First-principles data

HSE06 on r²SCAN geometries gives an O atom (bonded to 1 Ga and 3 Zn; 3.52 Å from the defect) at an O vacancy holding one H (charge -1; as H on metal; the missing O was bonded to 1 In and 2 Zn; nearest metals In at 1.7 Å, Zn at 1.8 Å, Zn at 1.9 Å, Zn at 2.5 Å and Zn at 3.2 Å) in amorphous InGaZnO4 with a low mass density of 5.24 g cm⁻³ (remark: such values missed their lab check; a learned potential made the glass; metals trap two of the electrons, and in HSE06 such forms are almost never as stable as charge +1) a quadrupole coupling C_Q of ¹⁷O of -3.17 MHz.